Computed values

Within the study of a defect (r2SCAN, against HSE06's band edges, with one trapped carrier's self-interaction removed), antimony substituting for tellurium (Sb_Te) in CuZn2AlTe4 (I-42m) is found to have an energy of formation of the defect with the Fermi energy at the gap centre, in the growth limit that favours it of 0.55 eV. Within the study of a defect (r2SCAN, against HSE06's band edges), a magnesium interstitial defect (Mg_i) in cadmium pyrotantalate (Fd-3m) is found to have an energy of formation of the defect with the Fermi energy at the gap centre, in the growth limit that favours it of -0.61 eV and a formation energy of the interstitial with the Fermi level at midgap, referenced to the pure element of -3.99 eV. A zinc interstitial defect (Zn_i) in AgMg2AlTe4 (I-42m) was studied in the study of a defect (r2SCAN+rVV10, against HSE06's band edges), where its energy of formation of the defect with the Fermi energy at the gap centre, in the growth limit that favours it equals 2.44 eV and its formation energy of the interstitial with the Fermi level at midgap, referenced to the pure element equals 1.76 eV. A copper interstitial defect (Cu_i) in Ag2HgSnTeS3 (Cm) was studied in the study of a defect (r2SCAN+rVV10, against HSE06's band edges), where its energy of formation of the defect with the Fermi energy at the gap centre, in the growth limit that favours it equals 0.60 eV and its formation energy of the interstitial with the Fermi level at midgap, referenced to the pure element equals 0.24 eV. A nitrogen interstitial defect (N_i) in inverse spinel zinc orthostannate (Imma) was studied in the study of a defect (r2SCAN, against HSE06's band edges), where its energy of formation of the defect with the Fermi energy at the gap centre, in the growth limit that favours it equals 4.97 eV and its formation energy of the interstitial with the Fermi level at midgap, referenced to the pure element equals 3.94 eV. A bromine interstitial defect (Br_i) in InAsS4 (I-4) was studied in the study of a defect (r2SCAN, against HSE06's band edges), where its energy of formation of the defect with the Fermi energy at the gap centre, in the growth limit that favours it equals 2.14 eV and its formation energy of the interstitial with the Fermi level at midgap, referenced to the pure element equals 1.06 eV. Within the study of a defect (r2SCAN, against HSE06's band edges), antimony substituting for thorium (Sb_Th) in Th2Se5 (Pbcn) is found to have an energy of formation of the defect with the Fermi energy at the gap centre, in the growth limit that favours it of 0.55 eV. Within the study of a defect (r2SCAN, against HSE06's band edges), a palladium interstitial defect (Pd_i) in antifluorite dimagnesium carbide is found to have an energy of formation of the defect with the Fermi energy at the gap centre, in the growth limit that favours it of 4.47 eV and a formation energy of the interstitial with the Fermi level at midgap, referenced to the pure element of 2.74 eV. Ge on Se's site in Bi4O4Se3 (Amm2) was studied in the study of a defect (r2SCAN, against HSE06's band edges), where its energy of formation of the defect with the Fermi energy at the gap centre, in the growth limit that favours it equals 3.69 eV and its defect formation energy at mid-gap on the lowest-energy site under the most favorable growth conditions equals 3.60 eV. Cobalt substituting for tin (Co_Sn) in Be2SnGeP4 (I-4) was studied in the study of a defect (r2SCAN, against HSE06's band edges), where its energy of formation of the defect with the Fermi energy at the gap centre, in the growth limit that favours it equals 1.80 eV and its defect formation energy at mid-gap on the lowest-energy site under the most favorable growth conditions equals 1.80 eV. Within the study of a defect (r2SCAN, against HSE06's band edges), a silver interstitial defect (Ag_i) in Al4GeO8 (C2/m) is found to have an energy of formation of the defect with the Fermi energy at the gap centre, in the growth limit that favours it of 2.06 eV and a formation energy of the interstitial with the Fermi level at midgap, referenced to the pure element of 2.06 eV. Within the study of a defect (r2SCAN+rVV10, against HSE06's band edges), a sodium interstitial defect (Na_i) in Ag2CdSiTe2Se2 (C2) is found to have an energy of formation of the defect with the Fermi energy at the gap centre, in the growth limit that favours it of 1.12 eV and a formation energy of the interstitial with the Fermi level at midgap, referenced to the pure element of -0.81 eV. Within the study of a defect (r2SCAN, against HSE06's band edges), Sb on Sn's site in Ti7Sn3O20 (Cmmm) is found to have an energy of formation of the defect with the Fermi energy at the gap centre, in the growth limit that favours it of -1.20 eV. A nitrogen interstitial defect (N_i) in ordered InSb0.25As0.75 (P-43m) was studied in the study of a defect (r2SCAN+rVV10, against HSE06's band edges), where its energy of formation of the defect with the Fermi energy at the gap centre, in the growth limit that favours it equals 3.40 eV and its formation energy of the interstitial with the Fermi level at midgap, referenced to the pure element equals 2.37 eV. Within the study of a defect (r2SCAN, against HSE06's band edges), antimony substituting for tellurium (Sb_Te) in Al2SiTe (I-42d) is found to have an energy of formation of the defect with the Fermi energy at the gap centre, in the growth limit that favours it of 0.47 eV. Indium substituting for tin (In_Sn) in barium hexafluorostannate (R-3) was studied in the study of a defect (r2SCAN, against HSE06's band edges, with one trapped carrier's self-interaction removed), where its energy of formation of the defect with the Fermi energy at the gap centre, in the growth limit that favours it equals 0.02 eV.